Crystal	Case	Method	Remark	Result
amorphous multicomponent oxide with In, Ga and Zn cations in a mole ratio of 5:1:6	In atom (bonded to 6 O; to 5 O without the defect; 3.72 Å from the defect) at an O vacancy (charge +2; the missing O was bonded to 4 Zn; nearest metals Zn at 2.5 Å, Zn at 2.6 Å, Zn at 2.6 Å, Zn at 2.9 Å and Zn at 3.0 Å)	r2SCAN	not checked against measurements; a learned potential made the glass; without the cell's charged background, about 0.2 eV higher per unit of positive charge; with the core hole its sign may differ	initial-state In 1s binding-energy shift (relative to its element's mean in the defect-free film) -0.20 eV; initial-state In 1s binding-energy shift (relative to the same atom without the defect) -0.05 eV
amorphous multicomponent oxide with In, Ga and Zn cations in a mole ratio of 2:1:3	In atom (with a share of the trapped electrons; neighbours O at 2.10, 2.10 and 2.14 Å; nearest metal Zn at 2.59 Å; 3.96 Å from the defect) at interstitial H (charge -1; as a hydroxyl; nearest metals Zn at 2.6 Å, Zn at 2.6 Å, In at 2.6 Å, In at 2.8 Å and In at 2.8 Å)	r2SCAN	not checked against measurements; a learned potential made the glass; it may ionize in a larger cell; metals trap two of the electrons, and in HSE06 such forms are almost never as stable as charge +1; includes a lasting rearrangement of the glass; without the cell's charged background, about 0.2 eV higher per unit of positive charge; with the core hole its sign may differ	initial-state In 1s binding-energy shift (relative to its element's mean in the defect-free film) -0.07 eV; initial-state In 1s binding-energy shift (relative to the same atom without the defect) -0.39 eV
amorphous In-Ga oxide (In:Ga = 1:5)	In atom (bonded to 6 O; 3.07 Å from the defect) at interstitial H (charge +1; as a hydroxyl; nearest metals Ga at 2.4 Å, In at 2.6 Å, Ga at 2.7 Å, Ga at 2.9 Å and Ga at 3.0 Å)	r2SCAN	not checked against measurements; a learned potential made the glass; without the cell's charged background, about 0.2 eV higher per unit of positive charge; with the core hole its sign may differ	initial-state In 1s binding-energy shift (relative to its element's mean in the defect-free film) -0.17 eV; initial-state In 1s binding-energy shift (relative to the same atom without the defect) 0.14 eV
amorphous In-Zn-O with In:Zn = 1:2	In atom (bonded to 6 O; 3.50 Å from the defect) at an O vacancy holding two H (charge 0; as two H on metals; the missing O was bonded to 1 In and 3 Zn; nearest metals Zn at 1.8 Å, In at 1.8 Å, Zn at 2.2 Å, Zn at 2.7 Å and In at 3.2 Å)	r2SCAN	not checked against measurements; a learned potential made the glass; with the core hole its sign may differ	initial-state In 1s binding-energy shift (relative to its element's mean in the defect-free film) -0.37 eV; initial-state In 1s binding-energy shift (relative to the same atom without the defect) -0.16 eV
In2O3 with an amorphous structure	In atom (bonded to 5 O; to 6 O without the defect; 2.12 Å from the defect) at an O vacancy (charge 0; the missing O was bonded to 4 In; nearest metals In at 2.0 Å, In at 2.1 Å, In at 2.3 Å, In at 2.8 Å and In at 3.4 Å)	r2SCAN	not checked against measurements; a learned potential made the glass; the structure isn't a minimum in HSE06; it may ionize in a larger cell; with the core hole its sign may differ	initial-state In 1s binding-energy shift (relative to its element's mean in the defect-free film) 0.66 eV; initial-state In 1s binding-energy shift (relative to the same atom without the defect) 0.65 eV
amorphous In-Ga-O with In:Ga = 1:1	In atom (bonded to 5 O; 3.31 Å from the defect) at interstitial H (charge -1; as H on metal; nearest metals Ga at 1.5 Å, Ga at 1.7 Å, Ga at 2.9 Å, In at 3.0 Å and In at 3.3 Å)	r2SCAN	not checked against measurements; a learned potential made the glass; usually not the lowest form at this charge; without the cell's charged background, about 0.2 eV higher per unit of positive charge; with the core hole its sign may differ	initial-state In 1s binding-energy shift (relative to its element's mean in the defect-free film) 0.06 eV; initial-state In 1s binding-energy shift (relative to the same atom without the defect) 0.16 eV
amorphous multicomponent oxide with In, Ga and Zn cations in a mole ratio of 3:1:2	In atom (bonded to 6 O; 3.63 Å from the defect) at an O vacancy with one H 3.6 Å away (charge -1; as H on metal; the missing O was bonded to 3 In and 1 Ga; the metals nearest to the vacant site are Zn at 1.5 Å, Ga at 1.6 Å, In at 2.5 Å, Zn at 2.8 Å and Zn at 3.5 Å)	r2SCAN	not checked against measurements; a learned potential made the glass; it may ionize in a larger cell; metals trap two of the electrons, and in HSE06 such forms are almost never as stable as charge +1; without the cell's charged background, about 0.2 eV higher per unit of positive charge; with the core hole its sign may differ	initial-state In 1s binding-energy shift (relative to its element's mean in the defect-free film) -0.14 eV; initial-state In 1s binding-energy shift (relative to the same atom without the defect) -0.21 eV
amorphous multicomponent oxide with In, Ga and Zn cations in a mole ratio of 4:1:1	In atom (neighbours O at 2.07, 2.14, 2.19, 2.25, 2.29, 2.37 and 2.55 Å; nearest metal In at 3.02 Å), defect-free, quenched sample 7	r2SCAN	not checked against measurements; a learned potential made the glass	initial-state In 1s binding-energy shift (relative to its element's mean in the defect-free film) -0.11 eV